Crystal & Symmetry & System & Method & Volume [Å³/atom] \\
\hline
Fe4Pt4Ni & I4/mmm & at 8 GPa & EAM (force field) & 12.0 \\